First-principles data

compound & space group & case & method & remark & result \\
\hline
amorphous In-Zn oxide (In:Zn = 1:5) & - & O atom (bonded to 4 Zn at 1.91 to 2.17 Å), defect-free, quenched sample 2 & HSE06 on r2SCAN geometries & such values missed their lab check; a learned potential made the glass & ¹⁷O C_Q 2.43 MHz \\
NH2/α-cristobalite SiO2(101) with 4.9 Si–CH3 nm⁻² & - & undissociated, 0.61 molecules/nm² & rev-vdW-DF2//r2SCAN+rVV10 & not checked against measurements & binding energy to the surface (negative if bound) -0.23 eV \\
reaction Cu(acac)2* → Cu(CH3C(O)CHC(CH2)O)(acac)* + H* on Al-terminated θ-CuAl2(001) precovered with 1.6 acac per nm² & - & 1.83 nm² cell, acac: acetylacetonate & harmonic transition-state theory on RPBE//rev-vdW-DF2 & the surface itself rearranges; the layer rearranges into a higher form than its reference, and a lower one may exist; may be too fast, as any rise to the separated fragments isn't counted & log10 of the reactive sticking coefficient at 300 °C, neglecting site blocking by the layer -13.5 \\
B substituting for one Si atom in the outermost atomic layer of Si-terminated CoSi2(111) & - & - & r2SCAN+rVV10 on rescaled rev-vdW-DF2 geometries & the same calculation in rev-vdW-DF2 missed its lab check on pure metals; the thin clean slab is slightly more stable with its upper planes slid & substitution energy of B for Si (B referenced to gas-phase BH3 minus 3/2 H2, Si to solid Si) 0.30 eV \\
wurtzite aluminium nitride & P6_3mc & nearest-neighbor Hf_Al–V_Al pair, most stable geometry for each charge state & DFT-HSE06 & not checked against measurements & (0/-1) charge transition level above the VBM at -1.5% hydrostatic volume change 1.992 eV; (0/-1) charge transition level above the VBM at +1.5% hydrostatic volume change 1.996 eV; thermodynamic transition level ε(0/-1) relative to the valence band maximum under -2% biaxial strain in the (001) plane 2.246 eV; thermodynamic transition level ε(0/-1) relative to the valence band maximum under +2% biaxial strain in the (001) plane 1.755 eV; thermodynamic transition level (0/-1) relative to the valence band maximum, uniaxial stress along [100] giving -1% strain, energetically preferred orientation 2.033 eV; thermodynamic transition level (0/-1) relative to the valence band maximum, uniaxial stress along [100] giving +1% strain, energetically preferred orientation 1.948 eV \\
wurtzite Al0.67Sc0.33N with Zn on 12.5% of the cation sites and compensating vacancies on 4.17% of the N sites & - & unstressed, disorder represented by a single Al26Sc16Zn6N46 quasirandom cell & r2SCAN+rVV10 & - & average effective coordination number of Al 3.9; average bond distance of Al to its bonded neighbors 1.898 Å; average effective coordination number of Sc 4.0; average bond distance of Sc to its bonded neighbors 2.091 Å; average effective coordination number of Zn 3.1; average bond distance of Zn to its bonded neighbors 1.974 Å \\
MoO(NH)(OH)Cl2 adsorbed on Mo/N-terminated β-Mo2N(001) & - & - & rev-vdW-DF2 & this method missed its lab check & E_f [Mo(s)/HCl(g)/NH3(g)/H2O(g)/H2(g) references] -5.86 eV \\
gas-phase DEA reaction C2HF5 + e⁻ → CF3CHF⁻ + F & - & parent molecule: pentafluoroethane & B2GP-PLYP-D3(BJ)//ωB97X-D3(BJ) & not checked against measurements & thermodynamic energy threshold E_thr at 0 K 3.53 eV \\
oxygen vacancy (V_O) in amorphous indium gallium zinc oxide with In:Ga:Zn = 3:1:1 & - & - & DFT-HSE06 & a learned potential made the glass; not checked against measurements; the RPA puts such levels lower in energy; leaves out sites that trap nothing; some of its traps are shallow in r2SCAN, and may ionise in a larger cell & std. dev. of the charge-state transition level ε(+2/0) over sites 0.33 eV; std. dev. of ε(+2/0) across sites, each charge state taken after any hop to lower energy 0.30 eV; site-to-site standard deviation of the ε(+2/0) charge-transition level, both charge states at the same site 0.34 eV \\
amorphous In-Ga-Zn-O (In:Ga:Zn = 5:1:6) & - & O atom (neighbours Zn at 1.91 Å (which has 4 O), Zn at 1.91 Å (4 O), In at 2.04 Å (5 O)), pristine structure from quench run 3, 1 eV line broadening, absolute energy scale set by the measured peak of ZnO & r2SCAN with half a core hole & not checked against measurements; a learned potential made the glass & peak absorption cross section at the oxygen K edge (1st peak out of 2) 1.10 Mb; absolute height of the 2nd of 2 peaks in the oxygen K-edge absorption spectrum 0.53 Mb \\
low-density a-InGaZnO4 (ρ = 5.24 g/cm³) & - & O atom (bonded to 2 In and 2 Zn; 3.73 Å from the defect) at interstitial H (charge -1; as a hydroxyl; nearest metals In at 2.6 Å, Zn at 2.6 Å, Ga at 3.0 Å, Ga at 3.0 Å and Ga at 3.1 Å) & HSE06 on r2SCAN geometries & such values missed their lab check; a learned potential made the glass; metals trap two of the electrons, and in HSE06 such forms are almost never as stable as charge +1 & ¹⁷O C_Q -3.81 MHz \\
Ge-substituted Pca2₁ Hf0.5Zr0.5O2, 6.25% of cation sites & - & (111) film, equibiaxial strain -2%, one SQS realization, cell contents Hf15Zr15Ge2O64 & HSE06 on r2SCAN+rVV10 geometries & not checked against measurements & calculated Eg (counting any defect levels) 5.6 eV \\